Task: estimate the ωB97X-D3(BJ) result for gaseous TiCp(NMe2)3⁺ (doublet, cation of: (cyclopentadienyl)tris(dimethylamido)titanium).
Answer: smallest N–Ti–N valence angle 102 ° and max. bond angle N-Ti-N 109 °

Task: estimate the ωB97X-D3(BJ) result for gaseous TiCp(NMe2)3 (name: (cyclopentadienyl)tris(dimethylamido)titanium).
Answer: smallest N–Ti–N valence angle 102 ° and max. bond angle N-Ti-N 103 °